Simulation summary

Crystal, Space group, Theory, Crystallographic density Dx [g/cc], Decomposition energy ΔEd (compound minus competing phases) [meV/atom], Cohesive energy of the solid [eV/atom], D(EF) [per eV per atom]
EuIrAl4Si2, "P4/mmm, tetragonal", DFT-PBE, 5.77, -52, 4.62, 0.32